Calculated properties

We ran GGA-PBEsol on TiWNS (space group #187) and found that its energy of formation is -0.88 eV per atom.

When Hg$_3$Zn$_3$P$_4$ (space group #215) is calculated with PET-OMat-S (machine-learned potential), the energy of formation is 0.24 eV per atom.

When Sn$_2$SeO$_3$ (space group #166) is calculated with GGA-PBEsol, the energy of formation is -1.26 eV per atom.

We ran GGA-PBEsol on Pb$_2$TeS$_5$ (space group #15) and found that its energy of formation is -0.14 eV per atom.

We ran GGA-PBE on CoTiAl$_2$ (space group #123) and found that its energy of formation is -0.49 eV per atom.

We ran PET-OMat-S (machine-learned potential) on CaSnS$_2$ (space group #65) and found that its energy of formation is -1.28 eV per atom.

When Al$_2$In$_2$BiAs$_2$Sb (space group #25) is calculated with PET-OMAD-S (machine-learned potential), the energy of formation is -0.12 eV per atom.

We ran MACE-MPA-0 (machine-learned potential) on Heusler MnNi2Ge (space group Fm-3m) and found that its energy of formation is -0.24 eV per atom.

When ScNi$_6$AsP$_3$ (space group #187) is calculated with GGA-PBEsol (remark: doubtful: it includes the strain energy of another functional's geometry), the energy of formation is -0.68 eV per atom.

We ran r2SCAN+rVV10 on Bi$_2$As$_4$SeTe$_8$ (space group #8) (remark: doubtful: it includes the strain energy of another functional's geometry) and found that its energy of formation is -0.08 eV per atom.

When anatase-type tin(IV) oxide is calculated with r²SCAN (remark: doubtful: it includes the strain energy of another functional's geometry), the energy of formation is -1.80 eV per atom. Experiment gives SnO2 (tetragonal, P42/mnm) a formation enthalpy of -580.7 kJ/mol (298 K).

We ran PET-MAD-S 1.6+D3(BJ) (machine-learned potential) on In$_3$GaSe$_2$S$_2$ (space group #156) and found that its energy of formation is -0.69 eV per atom.